Computed values

At the LAK on r²SCAN geometries level, a Zn atom (bonded to 4 O; 2.27 Å from the defect) at interstitial H (charge +1; as a hydroxyl; nearest metals Zn at 2.3 Å, Zn at 2.4 Å, Zn at 2.5 Å, In at 2.6 Å and Zn at 2.7 Å) in amorphous In-Zn oxide (In:Zn = 1:2) (remark: such values missed their lab check; a learned potential made the glass; includes a lasting rearrangement of the glass) shows a ⁶⁷Zn C_Q of 31.1 MHz. According to transition-state theory with Eckart tunneling on PBE0-D3(BJ)//ωB97X-D3(BJ), the gas-phase ligand exchange Rh(acac)(cod) + AlCl3 → Rh(cod)Cl + Al(acac)Cl2 (acac: acetylacetonate, cod: 1,5-cyclooctadiene) (remark: not checked against measurements; a lower saddle may exist; a far lower saddle may exist; overstated, as the saddle lies below the reactants) has a log10 rate constant (cm3 molecule-1 s-1, 100 °C, high-P limit) of -10.7, a log10 rate constant (cm3 molecule-1 s-1, 200 °C, high-P limit) of -11.7, a log10 rate constant (cm3 molecule-1 s-1, 300 °C, high-P limit) of -12.4 and a log10 rate constant (cm3 molecule-1 s-1, 400 °C, high-P limit) of -12.9. According to r²SCAN+rVV10, a 4-atom Nb cluster on θ-TaN(0001) with a full layer of NH in the sites of the next N (unreacted with the surface) (remark: this method missed its lab check; a larger cell may hold a lower, longer shape; rests on an intact structure that is metastable against reacting with the surface; the program warned about an electronic state; the slab's magnetism may be an artefact; an idealized termination) has an energy difference between heaped or upright and flat-lying structures (former minus latter) of -3.22 eV. At the HSE06-D3(BJ)//r²SCAN+rVV10 level, the reaction N-H* + NiCp2 → N-Ni(C5H5)* + CpH (first ligand exchange) on β-phase Si3N4(0001) with surface group densities of 6.0 nm⁻² (NH2) and 6.0 nm⁻² (NH) (1.50 nm² cell) (remark: not checked against measurements) shows an adsorption energy of the reactant before it reacts (negative values mean binding) of -0.56 eV and an energy change from the separated reactants to the separated products, at the energetically preferred site found of 0.47 eV. According to r²SCAN+rVV10, a surface Ir atom (bonded to 9 Ir, and to Cl of the adsorbate; 1.3 Å below the adsorbate-free surface's top heavy atom; one of 3 alike) beside reacted MoOCl4 (split into Cl3MoO (on Ir and O) and Cl (on Ir)) on 0.25 ML O(fcc)/Ir(111)-(2×2) (coverage 0.98 per nm²) (remark: other products may be lower) has a shortest Ir–Ir bond length of 2.63 Å, a largest bond length d(Ir–Ir) of 2.77 Å and a d(Ir–Cl_ads) of 2.45 Å. At the rev-vdW-DF2 level, the reaction Co(acac)2* → Co(CH3C(O)CHC(CH2)O)(acac)* + H* on Si-terminated CoSi2(111) precovered with 2.7 N(CH3)2 per nm² (1.49 nm² cell, acac: acetylacetonate) (remark: this method missed its lab check on clean surfaces' barriers) shows an activation energy from the adsorbed reactant of 0.83 eV, a transition-state energy referenced to the vapor-phase reactant of -0.74 eV and a transition-state destabilisation relative to the clean surface, both energies referenced to the gas (positive = less stable) of 0.76 eV. At the r2SCAN level, Co on Dy's site in cubic Dy2O3 (on the 8a site with 6 O neighbours at a mean 2.28 Å) (remark: this charge state isn't settled) shows a Bader charge on Co for defect charge state q = +3 of 1.80 e. According to r2SCAN, Ir_i in wurtzite GaN in P63mc (charge +3, atom: Ir with 6 N at 2.17 to 2.22 Å and 6 Ga at 2.33 to 2.78 Å, part of the defect) has a ground-state partial charge on iridium from Bader analysis of 0.71 e. According to r2SCAN, the O_i-Ga_Al associate in alpha-Al2O3 (in its lowest form at each charge) (remark: not checked against measurements) has a (+1/0) thermodynamic transition level above the valence band edge of 0.65 eV, a pressure coefficient of the energy separation from the VBM up to the (+1/0) level of -12 meV/GPa and a pressure coefficient of the depth of the (+1/0) charge transition level below the conduction band edge of 62 meV/GPa. At the HISS level, interstitial O near the a-HfO2/a-Al2O3 interface (4.4 Å into the amorphous HfO2 from interface 2, bonded to 1 Hf + 2 O at charge +2, bonded to 3 Hf at charge -2) (remark: one site in one model; the same calculation in HSE06 missed its lab check) shows a defect effective U parameter centered on charge state +1 of 0.84 eV. At the HSE06 on r²SCAN geometries level, Zn2SnO4 (P4122) with 3.12% of the O sites occupied by H (1.5×10²¹ cm⁻³) (periodic array of neutral dopants, site beside 3 Zn and 1 Sn, at the undoped r2SCAN lattice, site symmetry 1, no spin-orbit coupling) (remark: this method missed its lab check) shows an optical effective mass along the c axis (undoped host, rigid bands, same electron concentration) of 0.449 m_0 and a Drude effective mass transverse to the c axis of the dopant-free host with the same number of electrons in rigid bands of 0.457 m_0. At the HSE06+D3(BJ) level, an O vacancy near the interface of a-Al2O3 on ML MoS2 (4.4 Å into the amorphous Al2O3 from interface 1, at a site bonded to 3 Al) (remark: one site in one model; one charge is only metastable; includes a wider rearrangement of the stack; not converged with the cell's size; a lower structure may be missing; this method missed its lab check) shows a defect level (+2/+1) above the valence band edge of monolayer MoS2 of 2.86 eV, a (+2/+1) CTL below the CBM of monolayer MoS2 of -0.74 eV, a thermodynamic charge-state transition energy (+2/+1) measured from the valence band top of amorphous Al2O3 of 3.60 eV, a separation between the amorphous Al2O3 conduction-band edge and the +2/+1 trap level, EC − Et of 1.84 eV, a defect level (+2/0) above the valence band edge of monolayer MoS2 of 2.64 eV and a (+2/0) CTL below the CBM of monolayer MoS2 of -0.52 eV. According to PBEsol, the band of the Ti-Cl stretch of Cl bonded to Ti (one mode per cell) at the reacting site after the step TiCl4 → TiCl3* + Cl* on Ru(0001) with hcp-site O at one-quarter-monolayer coverage in a (2×2) arrangement (1.0 nm² cell) (remark: such values missed their lab check in r2SCAN+rVV10; the product may have lower forms) has a harmonic vibrational frequency of 432 cm-1. According to PW6B95-D3(BJ)//ωB97X-D3(BJ), the product-side complex in the gas-phase protolytic ligand exchange Rh(CH2CHCH2)(CO)2 + CH3CH2OH → Rh(CH3CH2O)(CO)2 + CH3CHCH2 (singlet) (remark: not checked against measurements) has a ΔH(298 K) relative to separated reactants of 7.7 kJ/mol. According to HSE06-D3(BJ)//r²SCAN+rVV10, the reaction Sn* + 4 F* + 4 SiBr4(g) → Sn vacancy + SnBr4(g) + 4 SiFBr3(g) at a top Sn atom (originally bonded to 5 O and 1 F) on fluorinated rutile SnO2 (110) facet with 9.3 × 10¹⁴ F atoms/cm² (1.29 nm² cell) (remark: r2SCAN+rVV10 missed its lab check on which materials etch; sensitive to the slab's thickness) has an overall reaction energy, normalised to the number of atoms removed of 1.50 eV. According to TASK on r²SCAN geometries, ZnSe (F-43m) with Br on 3.12% of the Se sites (6.9×10²⁰ cm⁻³) (periodic array of neutral dopants, at the undoped r2SCAN lattice, no spin-orbit coupling) (remark: the same calculation in HSE06 missed its lab check; the sampled k-points may miss some valleys) has a Fermi level relative to the valence band maximum of 3.811 eV, a blue shift of the absorption edge of 1.119 eV, an electron optical effective mass of 0.416 m_0 and an unscreened plasma frequency of 1.51 eV.